First-principles data

With DFT (r2SCAN), we obtain for Ir2CaBa3O9 (0001) (No. 164) (terminated by a half layer of Ca over Ba) a specific surface energy of 1.21 J/m².